DFT results

GaAs–Hg$_{0.25}$Zn$_{0.0625}$Mg$_{0.6875}$S heterointerface (substrate: GaAs(110)) / HSE06 + SOC (remark: this method failed a lab check: barrier for electrons) / conduction band offset (Hg$_{0.25}$Zn$_{0.0625}$Mg$_{0.6875}$S relative to GaAs): -0.180 eV
monoclinic Lu$_2$SiO$_5$(11-1) on top of orthorhombic Sr$_2$Si(010) / r²SCAN+rVV10 with HSE06 band edges / valence band offset (Lu$_2$SiO$_5$ relative to Sr$_2$Si): -5.05 eV / conduction band offset (Lu$_2$SiO$_5$ relative to Sr$_2$Si): 0.68 eV